First-principles data

1. Zn2ScSn intermetallic (P4/mmm): LDA lowest zone-center optical phonon frequency (negative if imaginary) 94.92 cm^-1